At the HSE06 level, the (11-20) surface of BaSrCl4 in R-3m (7.5 Å film) shows a theoretical minimum direct band gap of 5.659 eV. At the r2SCAN+D3(BJ) level, a 2D form of Hf$_2$ZrSe$_4$Te$_2$ in Cm (1 layer) shows a theoretical minimum direct band gap of 0.415 eV. According to HSE06, a slab cut parallel to the (010) plane of CaZrO$_3$ (about 10 Å thick (on the ordered crystal's own axes), with Mg for the outermost Ca) has a theoretical minimum direct band gap of 4.124 eV. At the LDA level, ScTaO$_4$ in P2/m shows a theoretical minimum direct band gap of 3.483 eV. According to HSE12+SOC, the (101) surface of ThNCl in P4/nmm (10.5 Å film) has a theoretical minimum direct band gap of 4.413 eV. At the r²SCAN level, the (010) surface of CsOsNO3 in Pnma (7.3 Å film) shows a theoretical minimum direct band gap of 3.475 eV. At the r2SCAN+D3(BJ) level, a 2D form of InGa$_3$Te$_2$Se$_2$ in Cm (2 layers) shows a theoretical minimum direct band gap of 0.901 eV. At the HSE06 level, the (010) facet of Y$_2$S$_3$ in Pnma (7.7 Å film) shows a theoretical minimum direct band gap of 2.983 eV. Experimentally, bulk Y2S3 (monoclinic, P21/m) has a band gap of 2.58 eV. According to HSE06, the (110) facet of BaTiO$_3$ in C2/c (15.1 Å film) has a theoretical minimum direct band gap of 5.216 eV. In the lab, bulk BaTiO3 (tetragonal, P4mm) shows a smallest direct gap of 3.05 eV (single crystal, 298 K, from k^2 extrapolation, optical absorption edge). At the HSE06 level, the (001) facet of baryte-type CsMnO$_4$ (7.9 Å film) shows a theoretical minimum direct band gap of 3.787 eV. According to r²SCAN, a slab cut parallel to the (100) plane of AgBS$_2$ (about 13 Å thick (on the ordered crystal's own axes)) has a theoretical minimum direct band gap of 1.750 eV. At the HSE06 level, the (001) surface of Y2C in Fd-3m (5.1 Å film) (remark: doubtful) shows a theoretical minimum direct band gap of 0.254 eV. According to r²SCAN, RbHgBr3 in C2/m has a theoretical minimum direct band gap of 2.636 eV. At the HSE06 level, SnGe$_4$Se$_2$Te$_3$ in R3m shows a theoretical minimum direct band gap of 0.603 eV. At the HSE06 level, Cs$_2$K$_2$CdP$_2$ in R-3m shows a theoretical minimum direct band gap of 1.534 eV and a hole effective mass m$_h$* harmonically averaged over directions of 1.389 m₀. At the HSE06+D3(BJ) level, a 2D form of ThOI$_2$ in R3m (4 layers) shows a theoretical minimum direct band gap of 2.428 eV. At the HSE12s level, a slab cut parallel to the (001) plane of CaTiF$_6$ (about 8 Å thick, with Cl for the outermost F) shows a theoretical minimum direct band gap of 5.025 eV. According to HSE06, Sc2AlN3 in P21/m has a theoretical minimum direct band gap of 1.502 eV. According to PBEsol, the (10-10) facet of Li$_4$BaBi$_2$ in R-3m (5.6 Å film) (remark: doubtful: the cells may differ in a second way, such as a distortion that only some of them made, so their differences needn't come from the stated change) has a theoretical minimum direct band gap of 0.532 eV. According to HSE06, the (001) facet of pyrite-type PtO$_2$ (7.4 Å film) has a theoretical minimum direct band gap of 1.034 eV. According to PBEsol, Cs$_3$AuO in P6$_3$/mmc has a theoretical minimum direct band gap of 1.527 eV. At the HISS level, the (010) facet of AgAlS$_2$ in Pna2$_1$ (3.9 Å film) shows a theoretical minimum direct band gap of 4.429 eV. In experiments on bulk AgAlS2 (chalcopyrite, I-42d), the band gap is 3.13 eV. At the HSE06 level, Cs$_2$PtF$_6$ in P-3m1 shows a theoretical minimum direct band gap of 4.995 eV. At the SCAN+rVV10 level, a 2D form of HfS$_2$Br$_2$ in C2/m (2 layers) shows a theoretical minimum direct band gap of 2.048 eV. According to sX-LDA, Sr2NH in R-3m has a theoretical minimum direct band gap of 2.318 eV. At the mBEEF level, a 2D form of TiSn$_2$S$_2$Se$_4$ in C2/m (2 layers) shows a theoretical minimum direct band gap of 0.707 eV. At the HSE06+D3 level, a sheet of Mg3Sn5O8 in Cmm2 (2 layers) shows a theoretical minimum direct band gap of 1.946 eV. According to HSE06, the (100) surface of stannite Ag2CdGeSe4 in I-42m (5.9 Å film) has a theoretical minimum direct band gap of 1.996 eV. At the LDA level, the (11-20) facet of HgBiAs in P3m1 (10.2 Å film) shows a theoretical minimum direct band gap of 0.437 eV. At the HSE06 level, the (100) surface of Hg4ZnS5 in I-4m2 (6.1 Å film) shows a theoretical minimum direct band gap of 1.876 eV. According to HISS, the (001) facet of BaTeS$_3$ in Pnma (11.0 Å film) has a theoretical minimum direct band gap of 3.317 eV. At the rMS-RPBEl level, the (001) facet of H$_2$InPO$_5$ in P-1 (13.0 Å film) shows a theoretical minimum direct band gap of 3.763 eV.